First-principles data

[PET-OMat-S+D3(BJ) (machine-learned potential)] chalcopyrite ZnSnP2 (space group I-42d), In substituting for Sn, 1 in 8: energy of substitution = 0.31 eV